amorphous WO3 with 4.1 OH per nm² (a model of tungsten's native oxide) versus amorphous Si3N4 with 4.3 NH2 and 4.3 NH per nm², initial uptake of tris(acetylacetonato)ruthenium with no inhibitor, p$_{precursor}$ = 10 Pa | transition-state theory on HSE06-D3(BJ)//r2SCAN+rVV10 (no better than guessing on published processes) (remark: r2SCAN+rVV10 missed its lab check on sticking probabilities; first steps on ideal surfaces, not a film's selectivity; one patch of a glass that a learned potential made; the slab has a lower form; this approach missed its lab check on selectivity; uptake on oxidised W may be too high) | log10 of the uptake rate on oxidised W over that on Si3N4 (150 °C): 12.9 | log10 of the uptake rate on oxidised W over that on Si3N4 (250 °C): 11.7 | log10 of the uptake rate on oxidised W over that on Si3N4 (350 °C): 10.1